Calculated properties

SrAuIn in No. 62
functional: DFT-r2SCAN
bulk modulus: 55 GPa

MgLi2GeS4 in I-42m, on the lattice of MgLi2SnS4
functional: MACE-MPA-0 (machine-learned potential)
bulk modulus: 29 GPa

VWAs2 in No. 26
functional: DFT-PBEsol
bulk modulus: 180 GPa

TiTa4Fe5 in No. 123
functional: DFT-PBEsol
bulk modulus: 232 GPa

Zr2V2C3N in No. 166, lattice fixed to that of Ti2V2C3N
functional: DFT-PBEsol
bulk modulus: 473 GPa

ordered Cd0.25Mg0.75Te in No. 25
functional: MACE-MPA-0 (machine-learned potential)
bulk modulus: 34 GPa

K2AlF6 in No. 164
functional: SevenNet-0 (machine-learned potential)
bulk modulus: 33 GPa

Sr2TiPt4Ga3 in No. 115
functional: SevenNet-l3i5 (machine-learned potential)
bulk modulus: 98 GPa

Ti6GeSb in Pm-3
functional: MACE-MPA-0 (machine-learned potential)
bulk modulus: 123 GPa

SrIrPd in No. 74
functional: DFT-HSE06
bulk modulus: 116 GPa

GaBr2I in No. 12
functional: MACE-MPA-0+D3(BJ) (machine-learned potential)
bulk modulus: 17 GPa

TiTaNb in No. 156
functional: DFT-r2SCAN
bulk modulus: 162 GPa

Rb2SrF2I2 in No. 139
functional: DFT-r2SCAN
bulk modulus: 20 GPa

AgS in No. 15
functional: DFT-r2SCAN
bulk modulus: 49 GPa

Mn2Hg2SeTe3 in No. 156
functional: MACE-MPA-0 (machine-learned potential)
bulk modulus: 39 GPa

CrFe5Al2 in No. 139
functional: DFT-PBEsol
bulk modulus: 221 GPa

Ti2Co3Si in No. 194
functional: DFT-PBEsol
bulk modulus: 222 GPa

CaAgSe2 in No. 123
functional: SevenNet-l3i5 (machine-learned potential)
bulk modulus: 59 GPa

HfZr2Ni4Ge4 in No. 71
functional: PET-OMat-S (machine-learned potential)
bulk modulus: 150 GPa

ordered Mg0.625Hg0.375 in No. 65
functional: MACE-MPA-0 (machine-learned potential)
bulk modulus: 41 GPa

TaMnCoRh in No. 119
functional: PET-OMat-S (machine-learned potential)
remark: doubtful: it relaxed to a cell whose proportions differ from the given one's by over 8%
bulk modulus: 185 GPa

Co2VSi2 in No. 139
functional: PET-OMat-S (machine-learned potential)
bulk modulus: 188 GPa

Pd6NiBi in No. 123
functional: PET-OMat-S (machine-learned potential)
bulk modulus: 140 GPa

Y2MnNi4As3 in No. 115
functional: MACE-MPA-0 (machine-learned potential)
bulk modulus: 116 GPa

HfTi5Sn2O in No. 8
functional: SevenNet-0 (machine-learned potential)
bulk modulus: 121 GPa

Hf2TaSi2 in No. 127
functional: PET-OMat-S (machine-learned potential)
bulk modulus: 166 GPa

Sr2SiPtO6 in No. 87
functional: N12
bulk modulus: 188 GPa

Bi2TaSbO8 in No. 13
functional: SevenNet-l3i5+D3(BJ) (machine-learned potential)
bulk modulus: 114 GPa

SrMg5Te6 in No. 12
functional: PET-MAD-S 1.6 (machine-learned potential)
bulk modulus: 44 GPa

CoRh in P-3m1
functional: PET-OMat-S (machine-learned potential)
bulk modulus: 205 GPa

Pb2ZnSnTe4 in P4/mmm
functional: PET-MAD-S 1.6 (machine-learned potential)
bulk modulus: 40 GPa

PtPd6Au in No. 123
functional: EAM (force field)
bulk modulus: 189 GPa